Calculated properties

| compound | space group | system | method | remark | surface energy [J/m²] |
|---|---|---|---|---|---|
| In3PAs2 | Imm2 | (100) surface, 8.5 Å film | LDA | doubtful: it includes the strain energy of another functional's geometry | 0.67 |
| (010) Hg2Se4TeZn3 surface | Imm2, No. 44 | 8.4 Å thick layer | GGA-PBEsol | - | 0.28 |
| (10-10) Cu3Ga6La2 surface | P-62m, No. 189 | 13.1 Å thick layer | GGA-PBEsol | doubtful: the cells may differ in a second way, such as a distortion that only some of them made, so their differences needn't come from the stated change | 1.20 |
| (010) LiRb2S4V surface | Fddd, No. 70 | 6.5 Å thick layer | GGA-PBEsol | - | 0.19 |
| (110) AlH6LiRb2 surface | Fm-3m, No. 225 | 11.3 Å thick layer | PBEsol+D3(BJ) | doubtful: it includes the strain energy of another functional's geometry | 0.62 |
| (100) CoFeHfSi2 surface | I-4m2, No. 119 | 3.8 Å thick layer | HSE | doubtful: it includes the strain energy of another functional's geometry | 1.80 |
| (110) BaCrO4Sr surface | P2_1/m, No. 11 | 8.0 Å thick layer | GGA-PBEsol | - | 0.62 |
| (10-10) NTi2Zn MAX phase surface | - | 7.8 Å thick layer | HSE | doubtful: it includes the strain energy of another functional's geometry | 2.43 |
| Rb4OBr2 | I4/mmm | (100) surface, 10.8 Å film | HSE | - | 0.14 |
| Cd6SSe5 | P31m | (10-10) surface, 12.8 Å film | r²SCAN | - | 0.33 |
| (100) Hf2Zn surface | I4/mmm, No. 139 | 8.0 Å thick layer | PET-OMat-S (machine-learned potential) | - | 1.82 |
| (001) ClO3PbV surface | Pnma, No. 62 | 7.1 Å thick layer | r²SCAN+rVV10 | - | 0.38 |
| (11-20) Cu3Ir surface | R-3m, No. 166 | 5.2 Å thick layer | GGA-PBEsol | - | 2.36 |
| TiNb3C2P2 | P3m1 | (11-20) surface, 8.1 Å film | HSE12s | doubtful: it includes the strain energy of another functional's geometry | 2.78 |
| (110) Au2GaY3 surface | P4/mmm, No. 123 | 7.5 Å thick layer | HISS | doubtful: it includes the strain energy of another functional's geometry | 1.13 |
| (11-20) Na2O6TeZr surface | R-3, No. 148 | 8.3 Å thick layer | OFR2 | doubtful: it includes the strain energy of another functional's geometry | 1.40 |
| (100) BeP2Sr2 surface | Cmc2_1, No. 36 | 3.9 Å thick layer | r²SCAN | - | 0.65 |
| (110) Ba2MgSr surface | P4/mmm, No. 123 | 15.3 Å thick layer | MS0 | doubtful: it includes the strain energy of another functional's geometry | 0.36 |
| (111) SrTl3 surface | Pm-3m, No. 221 | 16.9 Å thick layer | GGA-PBEsol | - | 0.48 |
| (001) O3VZn surface | Pnma, No. 62 | 7.5 Å thick layer | GGA-PBEsol | - | 1.07 |
| (100) BaIr2Sn2 surface | P4/nmm, No. 129 | 6.8 Å thick layer | r²SCAN+D3(BJ)-ATM | - | 1.06 |
| BaIrGa2 | R-3m | (10-10) surface, 12.3 Å film | GGA-PBEsol | - | 1.17 |
| La6SbBi5 | C2/m | (010) surface, 6.9 Å film | HSE | doubtful: it includes the strain energy of another functional's geometry | 0.98 |
| (101) BiTeU surface | P4/nmm, No. 129 | 7.8 Å thick layer | r²SCAN | doubtful: it includes the strain energy of another functional's geometry | 0.53 |
| (100) BiCl6CuTl surface | C2, No. 5 | 3.5 Å thick layer | r²SCAN+rVV10 | doubtful: it includes the strain energy of another functional's geometry | 0.25 |
| (010) Cu2Zn3 surface | Fdd2, No. 43 | 9.2 Å thick layer | GGA-PBEsol | - | 1.47 |
| (110) AgAlZr surface | Cmcm, No. 63 | 9.1 Å thick layer | LDA | doubtful: it includes the strain energy of another functional's geometry | 2.03 |
| (110) Mo3Ta2 surface | P4/mmm, No. 123 | 4.5 Å thick layer | EAM (force field) | - | 2.14 |
| Pd3In | Pm-3m | (311) surface, 6.0 Å film | r²SCAN+SOC | doubtful: it includes the strain energy of another functional's geometry | 1.48 |
| (100) Ge2Ti3 surface | P4/mbm, No. 127 | 10.1 Å thick layer | r²SCAN | - | 2.38 |
| (100) LaMg2Pt2 surface | I4/mmm, No. 139 | 6.1 Å thick layer | SevenNet-l3i5 (machine-learned potential) | - | 0.89 |
| (100) AgInS2 surface | Pmn2_1, No. 31 | 8.2 Å thick layer | PBEsol+D3(BJ) | doubtful: it includes the strain energy of another functional's geometry | 0.57 |